DFT results

Sr₂CaAl₂As₄ [C2/m] by r2SCAN and r2SCAN+rVV10 -> frequency of the highest polar LO mode 395 cm⁻¹
LaZr₂F₁₁ [Ibam] by r2SCAN -> frequency of the highest polar LO mode 643 cm⁻¹